DFT results

Task: estimate the r2SCAN meta-GGA result for K3RuNb2O6(BO3)2 in Ima2.
Answer: formation energy from the elements -2.4 eV atom⁻¹

Task: estimate the r2SCAN meta-GGA result for HfV2Co in R3m.
Answer: volume 15 Å3/atom

Q: What does r²SCAN+rVV10 give for a (001)-oriented surface of Cu2AuAsS4 in I-42m?
A: The E_surf is 0.5 J/m2.

Q: What does r2SCAN meta-GGA give for the (21-31) surface of beta-Nb2C in P-31m?
A: The E_surf is 3.0 J/m2.